{"compound": "ZrSiO4", "space_group": "I41/amd", "system": "Ce on Si's site", "method": "DD-RSH-CAM", "nearest-neighbor Ce-O distance (charge state -1) [Å]": 2.11, "Ce off-site displacement, q = -1 [Å]": 0.72, "nearest-neighbor Ce-O distance (charge state -2) [Å]": 2.11, "Ce off-site displacement, q = -2 [Å]": 0.84, "nearest-neighbor Ce-O distance (charge state -3) [Å]": 2.12, "Ce off-site displacement, q = -3 [Å]": 0.94}